anatase-type ZrO2 (001) (13.5 Å film) was studied in PBE, where its γ_surf equals 1.11 J/m2. Measurements on ZrO2 (phase not stated) find a mean surface energy of 0.6 J/m². Within PET-OMAD-S (machine-learned potential), MgCdZnTe3 in P63mc is found to have an average volume per atom of 31.8 A^3/atom.